Formula; System; Functional; Length of the shortest sulfur–fluorine bond [angstrom]; d_max(S–F) [angstrom]; Perpendicular height above the outermost heavy atom of the adsorbate-free substrate [angstrom]
bare monoclinic ZrO2(-111); S atom (bonded to 6 F) of intact adsorbed SF6, coverage 0.75 per nm²; r2SCAN+rVV10; 1.56; 1.60; 2.5